Simulation summary

Calculations on Ga_Al substitutional defect at the 180° DW on (10-10) in wz-AlN (IDB* boundary (zigzag), defect carrying charge 0, sheet density of one defect per 185 Å²) with r2SCAN on r2SCAN+rVV10 geometries (remark: not checked against measurements) yield a defect-to-DW binding energy (positive means attraction) of 0.001 eV and a magnitude of the defect energy difference between the two domains of 0.000 eV.
Calculations on Sc_Ga substitutional defect at the 180° DW on (21-30) in wz-GaN (IDB*-type boundary kinked every 2½ cells, advancing by displacement of its kinks, defect in the 0 charge state, 87 Å² of wall per defect) with LDA on r2SCAN+rVV10 geometries (remark: not checked against measurements) yield a defect-to-DW binding energy (positive means attraction) of 0.146 eV and a magnitude of the defect energy difference between the two domains of 0.000 eV.